Simulation summary

intermetallic VNi₁₅Al₄ (P4/mmm) was studied in r2SCAN, where its energy cost of the most favourable interchange of two atoms of different species equals -0.15 eV.
Within r2SCAN, the scandium tungsten nitride ScWN₃ (C2/c) is found to have an energy cost of the most favourable interchange of two atoms of different species of 2.23 eV.
AgAlO2 (P63/mmc) was studied in r2SCAN, where its energy cost of the most favourable interchange of two atoms of different species equals 7.78 eV.
Within r2SCAN, L12 YAl3 (Pm-3m) is found to have an energy cost of the most favourable interchange of two atoms of different species of 3.49 eV.
the niobium antimonide Nb₃Sb (Pm3̄n) was studied in r2SCAN, where its energy cost of the most favourable interchange of two atoms of different species equals 2.92 eV.
intermetallic NbFeAl (Amm2) was studied in r2SCAN, where its energy cost of the most favourable interchange of two atoms of different species equals 0.07 eV.
intermetallic MoIr₂ (Pnma) was studied in r2SCAN, where its energy cost of the most favourable interchange of two atoms of different species equals 1.18 eV.
Within r2SCAN, the lanthanum cobalt germanide LaCoGe (P4/nmm) is found to have an energy cost of the most favourable interchange of two atoms of different species of 2.29 eV.
InSb₃Se₆ (P2₁/m) was studied in r²SCAN+rVV10, where its energy cost of the most favourable interchange of two atoms of different species equals 0.68 eV.
Within r2SCAN, intermetallic TiAg₃ (Pmmn) is found to have an energy cost of the most favourable interchange of two atoms of different species of 0.12 eV.
intermetallic GdPd (Pm3̄m) was studied in r2SCAN, where its energy cost of the most favourable interchange of two atoms of different species equals 2.33 eV.
BaLaCuTe3 (Pnma) was studied in r²SCAN+rVV10 (remark: another defect is cheaper), where its energy cost of the most favourable interchange of two atoms of different species equals 1.05 eV.
Within r2SCAN, Hf2ZrN4 (Pnma) (elements: metals) is found to have an energy cost of the most favourable interchange of two atoms of different species of 0.17 eV.
Within r2SCAN, intermetallic La₅Ru₃Ga₂ (I2₁3) is found to have an energy cost of the most favourable interchange of two atoms of different species of 0.98 eV.
Within r²SCAN+rVV10, SnSbTe₃ (R3̄) (elements: metals) is found to have an energy cost of the most favourable interchange of two atoms of different species of -0.14 eV.
Within r2SCAN, PtSiSb (Pbca) is found to have an energy cost of the most favourable interchange of two atoms of different species of 0.82 eV.